First-principles data

| formula | system | theory | remark | binding energy (positive if bound) relative to interstitial H 4.7 Å into the amorphous InGaZnO4, Fermi level at the VBM of amorphous InGaZnO4 [eV] | binding energy (positive if bound) relative to interstitial H 4.7 Å into the amorphous InGaZnO4, Fermi level at mid-gap of amorphous InGaZnO4 [eV] |
|---|---|---|---|---|---|
| N_O + H near the interface of amorphous Al2O3 on amorphous InGaZnO4 | at a depth of 2.7 Å in amorphous InGaZnO4 from interface 2 | HSE06 | one site in one model; includes a wider rearrangement of the stack; an unsure charge correction; its depth differs with its charge; not checked against measurements | -0.28 | -0.16 |